| compound | symmetry | case | theory | result |
|---|---|---|---|---|
| orthorhombic TiNb11 | Cmmm | -1% [100] uniaxial strain | r2SCAN | mean transverse normal strain 0.434 % |
| NaLi3PtO4 | P1 | Cm order with 54% unlike pairs | MACE-MPA-0 (machine-learned potential) | volume 11.6 Å^3/atom |